Computed values

Calculations on La₅Ir₂O₁₂ (#12) with DFT (r2SCAN) yield an energy above the hull (EAH) of 0.0 meV atom⁻¹, an E_coh of 6.39 eV per atom, a ρ of 7.20 g/cm^3, a formation enthalpy with spin-orbit coupling of -2.823 eV per atom and a SOC-corrected cohesive energy of 6.30 eV per atom.
With DFT (r2SCAN), we obtain for BaIr₂O₆ (101̄0) (#162) (terminated by a half layer of Ir over a half layer of O, a half layer of O, a half layer of Ir and BaO₂) an outward relaxation of surface Ir atoms relative to the slab center of -0.76 Å.
With hybrid DFT (HSE06), we obtain for neodymium incorporated on the potassium sublattice in B1 KH (remark: 4f levels left out) a double donor level (2+/+) above E_v of 2.46 eV, a double donor level (2+/+) below E_c of 2.04 eV, a donor level (+/0) above E_v of 3.52 eV, a donor level (+/0) below E_c of 0.98 eV, an acceptor level (0/-) above E_v of 4.40 eV and an acceptor level (0/-) below E_c of 0.10 eV.
With DFT (r2SCAN), we obtain for cubic perovskite CsYbF₃ (110) (terminated by CsYbF over 2 F and, on the other side, terminated by 2 F over CsYbF) an average isotropic surface stress (positive = tensile) of 0.9 N/m.